Computed values

Calculations on cubic K6OTe2 (Fm-3m) with PBEsol yield an ε(0) of 10.0. With r2SCAN, we obtain for SrLaPSe (R3m) (+0.8% biaxial strain in the (0001) plane) an ε(0) of 18.3. Calculations on CsSbCl6 (R-3) (-2.4% biaxial strain in the (0001) plane) with PBEsol yield an ε(0) of 6.4. Calculations on tetragonal KNa2SbO4 (I-42m) (constrained to the RbNa2SbO4 lattice) with PBEsol yield an ε(0) of 8.7. With PBEsol, we obtain for monoclinic ZnN6 (C2) (biaxially strained by -2.4% in the (001) plane, cell otherwise fixed) an ε(0) of 5.5. With PBEsol, we obtain for tetragonal ordered Ge0.1Si0.9 (I-4) an ε(0) of 13.7. Calculations on RbInC2O6 (R-3) with PBEsol yield an ε(0) of 7.4. Calculations on trigonal ordered In0.5Al0.5P0.5As0.5 (P3m1) with PBEsol (remark: doubtful) yield an ε(0) of 12.7. Calculations on trigonal SrCaNCl (P-3m1) with r2SCAN yield an ε(0) of 13.3. Calculations on tetragonal ordered Cs0.25K0.25Rb0.5MgSb (I4mm) with r2SCAN+D3(BJ) yield an ε(0) of 10.8. With r2SCAN, we obtain for trigonal ScGa4AlN6 (P3m1) an ε(0) of 10.3. With r2SCAN+D3(BJ), we obtain for rhombohedral RbK2ScCl6 (R-3) (under uniaxial strain of +1.5% in the [11-20] direction) an ε(0) of 5.6.